Computed values

vdW-DF gives HfZnBi (I4/mmm) (+4.5% shear strain between [110] and [001]) a calculated band gap of 0.0 eV.
r2SCAN predicts that Ga4Al3Sb4As3 (Imm2) has an energy of formation of -0.3 eV per atom.
vdW-DF-C09 gives Pd3NiSn2Sb6 (R-3) (+1.5% biaxial strain in the (10-10) plane, other dimensions held) a density of states within about 0.4 eV of the Fermi level of 0.445 states/eV per atom.
Stillinger-Weber (force field) predicts that rhombohedral HgZn4S2Se3 (R3m) has a volume of 23 Å³ per atom.
rev-vdW-DF2 predicts that GaSeBr7 (Pc) (+2% uniaxial strain along [100]) has a hole mass (harmonic mean over directions) of 3.729 m_e.
HSE12s+SOC predicts that hexagonal ScTaPt4Ga2 (P-6m2) (at 6 GPa) has a calculated band gap of 0.0 eV.
N12 gives orthorhombic Fe3Pt2PdNi6 (Pmm2) a density of states within about 0.4 eV of the Fermi level of 1.023 states/eV per atom, a spin polarisation near the Fermi level of -62.57 % and a largest spin moment on one atom of 2.908 μB.
HSE06+D3(BJ) predicts that 1T-Gd2CCl2 has a net moment of 2.8 μB per atom.
OFR2 predicts that SnPd4In (Cmmm) has a density of states within about 0.2 eV of the Fermi level of 0.393 states/eV per atom.
r²SCAN+D3(BJ) gives monoclinic Ta2WSnS8 (Cm) a density of states within about 0.4 eV of the Fermi level of 0.336 states/eV per atom.
TM gives FrKLaAgCl6 (F-43m) a volume of 32 Å³ per atom.
PET-OMat-S (machine-learned potential) predicts that monoclinic RuAgCu2 (P2/m) (under biaxial strain of +3.6% in the (001) plane) has a volume of 15 Å³ per atom.